DFT results

When O at the Σ7 (321)[-111] symmetric tilt grain boundary in fcc Ir (one solute atom per 0.83 nm²) is calculated with RPBE (remark: only its sign in r2SCAN was checked against measurements), the Rice-Wang change in work of separation per solute atom, solute at its most stable site on either fracture surface (negative if embrittling) is -3.25 eV.
When Ru-doped Σ3 (111)[1-10] symmetric tilt grain boundary in bcc Mo (one solute atom per 0.69 nm²) is calculated with RPBE (remark: only its sign in r2SCAN was checked against measurements), the Rice-Wang change in work of separation per solute atom, solute at its most stable site on either fracture surface (negative if embrittling) is 0.24 eV.
When Ag at the Σ13 (431)[-111] symmetric tilt grain boundary in fcc Cu (one solute atom per 0.98 nm²) is calculated with DFT (r2SCAN) (remark: only its sign was checked against measurements), the Rice-Wang change in cleavage work per impurity atom (negative when embrittling), impurity left in place on cleavage is 0.06 eV and the areal change in separation energy caused by the solute, with no solute rearrangement to other sites on the fracture surface is 0.01 J m-2.
We ran DFT-PBEsol on Zr at the coincidence-site-lattice interface Cu(111)/bcc Ta(110) (one solute atom per 0.78 nm², matched at 14:10 surface cells, rotated by 10.2°, Ta strained by 3.1% and -2.7%) (remark: the same calculation in r2SCAN missed its lab check; an idealized interface, with no sites tried inside the Ta; the conductor would break within itself first) and found that its Rice-Wang embrittlement energy per solute atom, signed negative for embrittlers and positive for cohesion enhancers, solute ending up on the Cu fracture surface is 0.14 eV.
We ran rev-vdW-DF2 on S substituting for Mo at the coincidence interface of tetragonal MoSi2(110) with two sheets of graphene (one solute atom per 0.71 nm², matched at 4:13 surface cells, rotated by 13.9°, graphene strained by 2.1% and 1.8%) (remark: the same calculation in r2SCAN missed its lab check; an idealized interface, with no sites tried inside the graphene) and found that its Rice-Wang embrittlement energy per solute atom, signed negative for embrittlers and positive for cohesion enhancers, solute ending up on the MoSi₂ fracture surface is -1.57 eV.
When Mo solute atom at the [0001]-tilt Σ7 (21-30) symmetric GB in hexagonal close-packed Ru (one solute atom per 0.61 nm²) is calculated with DFT (r2SCAN) (remark: only its sign was checked against measurements; the host has moments that may be an artifact), the Rice-Wang change in work of separation per solute atom, solute at its most stable site on either fracture surface (negative if embrittling) is 0.10 eV and the change in work of separation per area, solute in the most favourable surface site on either side of the fracture is 0.03 J m-2.
When Mn substituting for Sc at the Σ5 (210)[001] symmetric tilt grain boundary in L1_2-Al₃Sc (one solute atom per 1.12 nm²) is calculated with RPBE (remark: not checked against measurements), the Rice-Wang change in work of separation per solute atom, solute at its most stable site on either fracture surface (negative if embrittling) is -0.16 eV.
When Co on the Si site at the (110) twin boundary in MnP-type NiSi (one solute atom per 0.68 nm²) is calculated with DFT (r2SCAN) (remark: not checked against measurements; the fracture surfaces are metastable), the Rice-Wang change in work of separation per solute atom, solute at its most stable site on either fracture surface (negative if embrittling) is 0.27 eV, the change in work of separation per area, solute in the most favourable surface site on either side of the fracture is 0.06 J m-2 and the free-surface segregation energy ΔE_seg^FS in NiSi, relative to the solute on a substitutional bulk site, for the most stable site on either fracture surface (negative = segregation favored) is -0.56 eV.
We ran RPBE on Cu on an Al site at the Σ9 (221)[1-10] symmetric tilt grain boundary of CsCl-structured RuAl (one solute atom per 0.80 nm²) (remark: not checked against measurements) and found that its Rice-Wang change in work of separation per solute atom, solute at its most stable site on either fracture surface (negative if embrittling) is -0.36 eV.
We ran DFT (r2SCAN) on the interfacial oxygen interstitial in coincidence-matched NiAl(110)/Ru(0001) (one solute atom per 0.93 nm², matched at 8:15 surface cells, rotated by 30°, Ru strained by -0.2% and -2.2%) (remark: this method missed its lab check; an idealized interface, with no sites tried inside the Ru; the conductor would break within itself first) and found that its Rice-Wang embrittlement energy per solute atom, signed negative for embrittlers and positive for cohesion enhancers, solute ending up on the Ru fracture surface is -1.76 eV and its work of separation with solute minus that without, per area (solute on the Ru side of the fracture) is -0.30 J m-2.
When interfacial Ti in the Rh(111)/Ta-TaN(0001) coincidence interface (Ta-terminated TaN, WC structure type) (one solute atom per 1.00 nm², matched at 16:13 surface cells, rotated by 13.9°, TaN strained by 1.5% and 1.5%) is calculated with DFT-PBEsol (remark: the same calculation in r2SCAN missed its lab check; an idealized interface, with no sites tried inside the TaN; the conductor would break within itself first), the Rice-Wang embrittlement energy per solute atom, signed negative for embrittlers and positive for cohesion enhancers, solute ending up on the TaN fracture surface is 2.42 eV.
When interstitial O at the (113) TB in C54-type TiSi₂ (one solute atom per 0.72 nm², with a the shortest axis and c the longest) is calculated with RPBE (remark: not checked against measurements; the fracture surfaces are metastable), the Rice-Wang change in cleavage work per impurity atom (negative when embrittling), impurity left in place on cleavage is -1.31 eV.
We ran RPBE on N at the coincidence boundary between Mo (110) and TiN (001) (one solute atom per 0.84 nm², matched at 12:10 surface cells, rotated by 26.2°, TiN strained by -1.9% and -4.1%) (remark: the same calculation in r2SCAN missed its lab check; an idealized interface, with no sites tried inside the TiN; the fracture surfaces are metastable) and found that its Rice-Wang embrittlement energy per solute atom, signed negative for embrittlers and positive for cohesion enhancers, solute ending up on the TiN fracture surface is 2.65 eV.
When boron segregated at the Mo(110)∥Ru(0001) coincidence interface (one solute atom per 1.05 nm², matched at 15:16 surface cells, rotated by 24.7°, Ru strained by 3% and 0.9%) is calculated with DFT-PBEsol (remark: the same calculation in r2SCAN missed its lab check; an idealized interface, with no sites tried inside the Ru), the Rice-Wang embrittlement energy per solute atom, signed negative for embrittlers and positive for cohesion enhancers, solute ending up on the Mo fracture surface is 0.32 eV.
We ran DFT (r2SCAN) on Cl substituting for W at the coincidence interface of tetragonal WSi2(110) with Si-terminated 3C-SiC(111) (one solute atom per 0.71 nm², matched at 4:9 surface cells, rotated by 0.2°, SiC strained by -1.7% and -2.5%) (remark: this method missed its lab check; an idealized interface, with no sites tried inside the SiC; includes a transfer of charge that parted faces wouldn't have) and found that its Rice-Wang embrittlement energy per solute atom, signed negative for embrittlers and positive for cohesion enhancers, solute ending up on the SiC fracture surface is -4.32 eV and its solute-induced change in the work of separation per unit area, with the solute left on the SiC fracture surface is -0.98 J m-2.
When N at the coincidence-site-lattice interface Ir(111)/bcc Ta(110) (one solute atom per 0.77 nm², matched at 6:5 surface cells, rotated by 19.5°, Ta strained by 0.8% and -1.3%) is calculated with RPBE (remark: the same calculation in r2SCAN missed its lab check; an idealized interface, with no sites tried inside the Ta; the conductor would break within itself first), the Rice-Wang embrittlement energy per solute atom, signed negative for embrittlers and positive for cohesion enhancers, solute ending up on the Ir fracture surface is 1.50 eV.
We ran DFT (r2SCAN) on gallium impurity at the CSL Σ5 (310)[001] symmetric tilt boundary in fcc silver (one solute atom per 1.07 nm²) (remark: only its sign was checked against measurements) and found that its Rice-Wang change in work of separation per solute atom, solute at its most stable site on either fracture surface (negative if embrittling) is 0.00 eV and its change in work of separation per area, solute in the most favourable surface site on either side of the fracture is 0.00 J m-2.
When an H interstitial at the Σ5 (210)/[001] symmetric tilt GB in NiSi₂ (fluorite structure) (one solute atom per 1.30 nm²) is calculated with DFT (r2SCAN) (remark: not checked against measurements; the cut leaves faces that lie above the crystal's plain ones), the Rice-Wang change in cleavage work per impurity atom (negative when embrittling), impurity left in place on cleavage is -0.43 eV, the areal change in separation energy caused by the solute, with no solute rearrangement to other sites on the fracture surface is -0.05 J m-2 and the E_seg^FS of an interstitial solute from bulk NiSi₂, solute kept at its as-cleaved position (negative = bound) is -1.82 eV.
When Sc at the Σ5 (210)[001] symmetric tilt grain boundary in fcc Rh (one solute atom per 0.81 nm²) is calculated with RPBE (remark: only its sign in r2SCAN was checked against measurements), the Rice-Wang change in work of separation per solute atom, solute at its most stable site on either fracture surface (negative if embrittling) is -0.13 eV.
When Si occupying an Al site at the coincidence-site-lattice Σ5 (310)[001] symmetric tilt boundary in θ-CuAl₂ (one solute atom per 0.91 nm²) is calculated with RPBE (remark: not checked against measurements), the Rice-Wang change in cleavage work per impurity atom (negative when embrittling), impurity left in place on cleavage is -0.04 eV.
We ran RPBE on interstitial F at the (211) twin boundary in C11b WSi₂ (one solute atom per 0.85 nm²) (remark: not checked against measurements) and found that its Rice-Wang change in work of separation per solute atom, solute at its most stable site on either fracture surface (negative if embrittling) is -3.76 eV.
When chlorine segregated at the Cu(111)∥Ti(0001) coincidence interface (one solute atom per 0.66 nm², matched at 4:3 surface cells, rotated by 30°, Ti strained by -0.6% and -0.6%) is calculated with DFT (r2SCAN) (remark: this method missed its lab check; an idealized interface, with no sites tried inside the Ti; a lower, rearranged form isn't counted; the conductor would break within itself first), the Rice-Wang embrittlement energy per solute atom, signed negative for embrittlers and positive for cohesion enhancers, solute ending up on the Ti fracture surface is -4.08 eV and the work of separation with solute minus that without, per area (solute on the Ti side of the fracture) is -0.98 J m-2.
We ran RPBE on Cu at the coincidence boundary between Ru (0001) and TiN (001) (one solute atom per 1.01 nm², matched at 16:11 surface cells, rotated by 4.3°, TiN strained by 3.1% and -0.2%) (remark: the same calculation in r2SCAN missed its lab check; an idealized interface, with no sites tried inside the TiN) and found that its Rice-Wang embrittlement energy per solute atom, signed negative for embrittlers and positive for cohesion enhancers, solute ending up on the TiN fracture surface is 2.15 eV.
When substitutional Cu at the Al site of the Σ5 (310)[001] symmetric tilt grain boundary in CsCl-type NiAl (one solute atom per 0.78 nm²) is calculated with RPBE (remark: not checked against measurements), the Rice-Wang change in cleavage work per impurity atom (negative when embrittling), impurity left in place on cleavage is 0.47 eV.